First-principles data

| compound | symmetry | theory | result |
|---|---|---|---|
| C4H8Li2O8 | P-1 | r2SCAN+rVV10 | H–O nearest-neighbor distance 0.98 Å; H–C nearest-neighbor distance 1.10 Å; C–O nearest-neighbor distance 1.25 Å; Li–O nearest-neighbor distance 1.84 Å |
| Sr2CaAl2As4 | C2/m | r2SCAN+rVV10 shifted to the HSE06 gap | refractive index extrapolated to infinite wavelength 3.05; electronic part of the relative permittivity (ε_el) 9.29; RI at 589 nm 3.73; long-wavelength birefringence 0.227; Δn at 589 nm 0.933; photon energy hν at the 1 per micron onset of direct absorption 1.32 eV |
| Tl2WF6 | P21/c | r2SCAN+U shifted to the HSE06 gap | calculated onset–gap separation (E_onset − E_gap) 1.13 eV; photon energy hν at the 10 per micron onset of direct absorption 5.46 eV; absorption coefficient at 589 nm from direct transitions 0.00 per μm; ideal solar cell efficiency η (thickness L = 0.5 μm, direct absorption) 2.3 % |
| NdMg2 | Fd-3m | r2SCAN | orbital-resolved DOS at E_F for Nd 5d (eV⁻¹ per Nd atom) 1.94 |